Simulation summary

Calculations on TiNbB4 [P6/mmm] with r2SCAN yield a 400–700 nm absorption cross section per volume of a sphere in water in the small-particle limit of 17 μm²/μm³ and a 700–1350 nm absorption cross section per volume of a sphere in water in the small-particle limit of 5.5 μm²/μm³.

Calculations on CoZn₃ [P6₃/mmc, #194] with r2SCAN yield a 400–700 nm absorption cross section per volume of a sphere in water in the small-particle limit of 14 μm²/μm³ and a 700–1350 nm absorption cross section per volume of a sphere in water in the small-particle limit of 4.1 μm²/μm³.

With r2SCAN, we obtain for Sr₂Pt₄SnSi₃ [P-4m2, #115] a 400–700 nm absorption cross section per volume of a sphere in water in the small-particle limit of 29 μm²/μm³ and a 700–1350 nm absorption cross section per volume of a sphere in water in the small-particle limit of 5.0 μm²/μm³.

Calculations on Ca₂MgAu₉Zn₂ [C222, #21] with r2SCAN yield a 400–700 nm absorption cross section per volume of a sphere in water in the small-particle limit of 22 μm²/μm³ and a 700–1350 nm absorption cross section per volume of a sphere in water in the small-particle limit of 4.2 μm²/μm³.

With r2SCAN, we obtain for La₂Pt₅B [I4mm, #107] a 400–700 nm absorption cross section per volume of a sphere in water in the small-particle limit of 16 μm²/μm³ and a 700–1350 nm absorption cross section per volume of a sphere in water in the small-particle limit of 5.3 μm²/μm³.

With r2SCAN, we obtain for Mg₃Ga₂ [Immm, #71] a 400–700 nm absorption cross section per volume of a sphere in water in the small-particle limit of 7.8 μm²/μm³ and a 700–1350 nm absorption cross section per volume of a sphere in water in the small-particle limit of 3.8 μm²/μm³.

Calculations on Sc₅MgPd₆ [Immm, #71] with r2SCAN yield a 400–700 nm absorption cross section per volume of a sphere in water in the small-particle limit of 33 μm²/μm³ and a 700–1350 nm absorption cross section per volume of a sphere in water in the small-particle limit of 4.9 μm²/μm³.

With r2SCAN, we obtain for CaAlGe [Pnma] a 400–700 nm absorption cross section per volume of a sphere in water in the small-particle limit of 11 μm²/μm³ and a 700–1350 nm absorption cross section per volume of a sphere in water in the small-particle limit of 6.4 μm²/μm³.

Calculations on Au₂GaBi [R-3m, #166] with r2SCAN yield a 400–700 nm absorption cross section per volume of a sphere in water in the small-particle limit of 11 μm²/μm³ and a 700–1350 nm absorption cross section per volume of a sphere in water in the small-particle limit of 2.0 μm²/μm³.

With r2SCAN, we obtain for MgHfRhPt [F-43m, #216] a 400–700 nm absorption cross section per volume of a sphere in water in the small-particle limit of 23 μm²/μm³ and a 700–1350 nm absorption cross section per volume of a sphere in water in the small-particle limit of 6.4 μm²/μm³.

With r2SCAN, we obtain for CaRhIn₄ [Cmcm, #63] a 400–700 nm absorption cross section per volume of a sphere in water in the small-particle limit of 18 μm²/μm³ and a 700–1350 nm absorption cross section per volume of a sphere in water in the small-particle limit of 4.4 μm²/μm³.

With r2SCAN, we obtain for Hf₃Mo₂Zn [Cmmm, #65] a 400–700 nm absorption cross section per volume of a sphere in water in the small-particle limit of 13 μm²/μm³ and a 700–1350 nm absorption cross section per volume of a sphere in water in the small-particle limit of 5.3 μm²/μm³.